First-principles data

Li$_{2}$CdSnS$_{3}$Se (Cm) / PET-MAD-S 1.6 (machine-learned potential) / bulk elastic modulus 40 GPa
LuNi$_{2}$B$_{2}$C (I4/mmm), uniaxial [001] strain of +1.5% / PET-MAD-S 1.6 (machine-learned potential) / elastic strain energy 1.626 meV per atom / uniaxial stress (tension positive) 3.441 GPa